Computed values

[HSE06] Na5NpO6 (sodium neptunium oxide) [C2/m]: calculated least direct gap = 3.26 eV
[r²SCAN] Li7NbO6 [R3]: capacity for Li of the first step of oxidation = 169 mAh/g, capacity for Li of the first step of reduction = 226 mAh/g
[PBE] betaII-lithium cobalt silicate: volume = 10.4 Å³/atom
[HSE06] LuCoTe (lutetium cobalt telluride) [F-43m]: calculated least direct gap = 1.37 eV